DFT results

crystal  symmetry  theory  result
Au2 Co1 Sc5  Pbam, #55  r2SCAN  mean Bader charge (Sc) 1.45 e; mean Bader charge (Co) -2.61 e; mean Bader charge (Au) -2.31 e
Cd1 Rh3 Zr2  P-3m1, #164  r2SCAN  mean Bader charge (Zr) 1.69 e; mean Bader charge (Rh) -1.15 e; mean Bader charge (Cd) 0.08 e
Pd3 Sr1  R-3m, #166  r2SCAN  mean Bader charge (Sr) 1.37 e; mean Bader charge (Pd) -0.46 e
Fe4 Ge1 Ni15  P4/mmm, #123  r2SCAN  mean Bader charge (Fe) 0.53 e; mean Bader charge (Ni) -0.15 e; mean Bader charge (Ge) 0.16 e